DFT results

Pca2_1 HfO₂ (001) slab in vacuum (2 cation layers), polar c axis, 1 F⁻ adsorbed on the positive surface and 1 O replaced by F on the negative surface per 26 Å² cell, faces labeled by the as-cut polarization; r²SCAN+rVV10 (remark: not checked against measurements; the film left that phase as it relaxed, and what it became depends on the search); effective coordination number in cation layer 1, counted from the positively polarized surface: 4.8; effective coordination number in cation layer 2, counted from the positively polarized surface: 5.9
Pca2_1 Hf₀.₅Zr₀.₅O₂ (101) slab in vacuum (8 cation layers), polar c axis, layer-by-layer Hf/Zr ordering, coverage of 2 H₂O on each face with 1 H⁺ relocated from the positive to the negative face, both per 37 Å²; r²SCAN+rVV10 (remark: not checked against measurements; sensitive to the arrangement of H; the k-mesh can miss a band edge); ionization energy (IE) of the surface toward which the polarization points: 6.69 eV; ionization potential of the negatively polarized surface: 5.42 eV; EA of the positively polarized surface: 2.39 eV; electron affinity of the negative polar surface: 1.13 eV; theoretical E_gap (counting any surface states): 4.29 eV
clean TiN(100), reaction C6H9* + H2O → hexyne + OH* at a full inhibitor layer of 3-hexyne (bound by hexyne → C6H9* + ½ H2; 2.8 per nm²), at a gas pressure of 10 Pa, in a 1.78 nm² simulation cell; transition-state theory on rev-vdW-DF2//r²SCAN+rVV10 (remark: r2SCAN+rVV10 missed its lab check on layers' densities and losses; the loss may only thin the layer); log10 of the net rate per site in s⁻¹ at 150 °C, ignoring competing reactions: 4.8; log10 of the net rate per site in s⁻¹ at 250 °C, ignoring competing reactions: 4.7; log10 of the net rate per site in s⁻¹ at 350 °C, ignoring competing reactions: 4.4; log10 of the net rate per site in s⁻¹ at 450 °C, ignoring competing reactions: 4.1
clean W(110), reaction Mo(CO)6 → Mo(CO)5* + CO*, 1.13 nm² surface unit cell; rev-vdW-DF2//r²SCAN+rVV10 (remark: not checked against measurements); ΔE_rxn (separated reactants → adsorbed products, surface annealed): -5.41 eV